Calculated properties

[r2SCAN meta-GGA] Ni2Zn intermetallic (space group P-3m1, No. 164): magnetisation μ_0M = 0.048 T, spin polarisation P(E_F) = -7 %
[r2SCAN meta-GGA] Ti2Nb intermetallic (space group P2_1/m, No. 11): magnetisation μ_0M = 0.036 T, spin polarisation P(E_F) = 2 %
[r2SCAN meta-GGA] MoFe3 intermetallic (space group Fm-3m, No. 225): magnetisation μ_0M = 1.55 T, spin polarisation P(E_F) = 40 %
[r2SCAN+U+rVV10] cobalt manganese oxide CoMn2O6 (space group C2/m, No. 12): magnetisation μ_0M = 0.88 T
[r2SCAN meta-GGA] NaMg3(CO3)4 (space group R32, No. 155): magnetisation μ_0M = 0.057 T, spin polarisation P(E_F) = -100 %
[r2SCAN meta-GGA] La6Fe2Zn intermetallic (space group Immm, No. 71): magnetisation μ_0M = 0.007 T, spin polarisation P(E_F) = 6 %
[r2SCAN meta-GGA] SrPb2OsO6 (space group P21/c): magnetisation μ_0M = 0.15 T, spin polarisation P(E_F) = 100 %
[r2SCAN meta-GGA] HfZrCoIr intermetallic (space group F-43m, No. 216): magnetisation μ_0M = 0.30 T, spin polarisation P(E_F) = 57 %